At the transition-state theory on rev-vdW-DF2//r2SCAN+rVV10 level, MoCl5 adsorbed on a full inhibitor layer of butylphosphonic acid (bound by BuPO3H2 + H* → PC4H10O3* + H2; 5.1 per nm²) on Si(100)-(2×1), with one H on each dimer atom (1.18 nm² cell, gas at 10 Pa) (remark: not checked against measurements; with estimated vibrations) shows a log10 of the equilibrium fractional coverage by the intact molecule at 400 °C, ignoring reactions of -8.4. At the CCSD(T)//ωB97X-D3(BJ) level, the RuBr₃ + Cl channel of gas-phase RuClBr₃ dissociation (remark: not checked against measurements; some of this molecule's thresholds have a large triples correction) shows a dissociation energy at 0 K of 2.50 eV. According to r2SCAN on r2SCAN+rVV10 geometries, a Cl atom (bonded to 3 W of the surface; one of 3 alike) of reacted SiCl4 (split into ClSi (on W) and 3 × Cl (on W)) on clean W(110) (coverage 0.88 × 10¹⁴ cm⁻²) (remark: other products may be lower) has a Bader effective charge of chlorine in the ground state of -0.62 e, a net Bader charge of the core-ionized chlorine atom, core-hole charge included of -0.12 e, a core-hole-induced increase in the adsorbate's Bader electron count (overestimates CT) of 0.60 and a difference between the highest and lowest initial-state Cl 2p3/2 shifts of like atoms of 0.09 eV. According to HSE06, Pt on Si's site in α-quartz SiO2 [P3221] (with the pure elements as reservoirs) (remark: a hybrid suits this metal reservoir poorly; not checked against measurements) has a ΔEf(q = -4) with the Fermi energy at the VBM of 34.75 eV. At the LAK on r2SCAN geometries level, β-Ga2O3 (C2/m) with Ti on 2.5% of the Ga sites (9.5×10²⁰ cm⁻³) (periodic array of neutral dopants, site beside 6 O, at the undoped r2SCAN lattice, no spin-orbit coupling) (remark: not checked against measurements; dopant states pin the Fermi level, so the carrier count is an estimate) shows a mean energy of the second-lowest majority-spin Ti d level in the conduction band (above the valence band edge) of 4.70 eV, a bottom of the second-lowest majority-spin Ti d level in the conduction band (above the valence band edge) of 4.57 eV, a top of the second-lowest majority-spin Ti d level in the conduction band (above the valence band edge) of 4.81 eV, a filling of the second-lowest majority-spin Ti d level in the conduction band of 0.0 % and a share on Ti of the second-lowest majority-spin Ti d level in the conduction band of 80 %. At the rev-vdW-DF2 level, the reaction Mo(OH)* → Mo* + OH* on Mo/Si-terminated tetragonal MoSi2(110) shows a r(Mo···O) of the scissile bond in the transition structure of 2.27 angstrom, a magnitude of the imaginary frequency at the transition state in the rigid-slab approximation of 104 cm-1, a Bader charge on the adsorbate in the transition state (net) of -0.70 e and a zero-point energy correction to the forward activation energy of 0.01 eV. At the r2SCAN-D4//ωB97X-D3(BJ) level, the gas-phase dissociative electron attachment e⁻ + SnH2(NCMe) → SnH2⁻ + MeCN (NCMe: acetonitrile) (remark: not checked against measurements) shows a thermochemical threshold at 0 K of -0.66 eV. At the PBE0-D3(BJ)//ωB97X-D3(BJ) level, the reactant complex of the gas-phase reaction MoCl5 + Si(OH)2(OSiH3)2 → Mo(OSi(OH)(OSiH3)2)Cl4 + HCl (doublet; second reactant: a molecular model of a geminal silanol; surface modeled: silica) (remark: not checked against measurements) shows an enthalpy at 298 K with respect to the infinitely separated reactants of -69.6 kJ/mol.